First-principles data

formula & space group & system & method & remark & result \\
\hline
RP-structured Sr3Ti2O7 & - & (001) film at +3% biaxial strain, space group Cmc21 & PBEsol & not checked against measurements & energy of the strained cell relative to the stress-free cell 188.9 meV per formula unit; average in-plane normal stress (positive in tension) 5.2 GPa \\
the reaction Rh(acac)3* + O* → Rh(CH3C(O)CHC(CH2)O)(acac)2* + OH* on Rh(211) & - & acac: acetylacetonate & rev-vdW-DF2 & this method missed its lab check & E_act vs. separately adsorbed reactants 1.08 eV \\
surface reaction MoHCl4(ads) + H(ads) → MoCl4(ads) + H2(ads) on Mo(110) & - & - & rev-vdW-DF2 & this method puts whole depositions too far uphill & reaction energy for separately adsorbed reactants and products -0.10 eV \\
diamond cubic Si & Fd-3m, no. 227 & tin–vacancy defect pair (Sn_Si–V_Si), charge -1, spin 1/2, about C2h symmetry, nucleus: Si with 4 Si at 2.35 to 2.36 Å, 3.89 Å from the atom with the most spin, mean of 4 alike & r2SCAN on HSE06 geometries & sensitive to the k-mesh; the isotropic part lacks core polarization & ²⁹Si isotropic hyperfine coupling constant -10.6 MHz; ²⁹Si anisotropic hyperfine parameter b (with A∥ = a + 2b) -2.37 MHz \\
low-density a-InGaZnO4 model with ρ = 4.75 g·cm⁻³ & - & O atom (bonded to 1 In and 2 Ga; 3.93 Å from the defect) at interstitial H (charge -1; as a hydroxyl; nearest metals Ga at 2.4 Å, In at 2.5 Å, Zn at 2.7 Å, In at 2.9 Å and In at 3.0 Å) & r²SCAN & such values missed their lab check; a learned potential made the glass; metals trap two of the electrons, and in HSE06 such forms are almost never as stable as charge +1 & NQCC C_Q for ¹⁷O 5.40 MHz; quadrupolar asymmetry 0.25 \\
O-site vacancy in amorphous quaternary In–Ga–Zn–O, In:Ga:Zn = 10:1:1 & - & structure 3, 177 atoms per cell & r2SCAN + transition-state theory & a learned potential made the glass; not checked against measurements; corrected for the glass's own relaxation & Arrhenius activation energy of the defect diffusivity (q = +2, 100–400 °C) 1.20 eV; log₁₀(D₀ / cm² s⁻¹) for charge state +2, 100–400 °C -1.6 \\
aqueous half-reaction [RuO2F2(H2O)] + H2O + 2 e⁻ ⇌ [RuF2(OH)4]²⁻ & - & - & r2SCAN-D4/SMD//B3LYP-D4 with no outer waters and a literature proton hydration energy & the same calculation in ωB97M-V/SMD missed its lab check; the method's mean absolute error on like measurements is 0.26 V & E° vs SHE 0.56 V \\
non-crystalline In–Ga–Zn oxide with [In]:[Ga]:[Zn] = 1:1:2 & - & O atom (bonded to 1 In, 1 Ga and 2 Zn; 2.74 Å from the defect) at interstitial H (charge -1; as a hydroxyl; nearest metals Ga at 2.3 Å, Zn at 2.4 Å, Zn at 2.5 Å, Zn at 2.5 Å and In at 3.1 Å) & HSE06 on r2SCAN geometries & such values missed their lab check; a learned potential made the glass; it may ionize in a larger cell; metals trap two of the electrons, and in HSE06 such forms are almost never as stable as charge +1 & NQCC C_Q for ¹⁷O -2.32 MHz \\